crystal & symmetry & functional & remark & formation energy from the elements [eV atom⁻¹] \\
\hline
Sr2SeS2 & #12 & GGA-PBEsol & - & -1.66 \\
Lu2C3N6 & #155 & r²SCAN+SOC & - & -0.90 \\
Mg2CdZnS4 & #156 & r2SCAN meta-GGA & - & -1.27 \\
MoWN2 & #187 & RPA@r²SCAN & - & 0.11 \\
Mg2NH & R-3m & HSE06 hybrid DFT & - & -0.55 \\
Ba2FeTaO6 & #225 & GGA-PBEsol & not the ground state & -2.66 \\
Cu6SnWSe8 & F-43m & r²SCAN+SOC & - & -0.37 \\
TiNi2Pb & #225 & optB88-vdW & - & -0.14 \\